formula & space group & theory & theoretical electronic band gap [eV] \\
\hline
BaZrB2O6 & Pmn21 & HSE06 & 6.00 \\
Li3GaGeO5 & Pna21 & DD-r2SCANH with spin-orbit coupling & 7.22 \\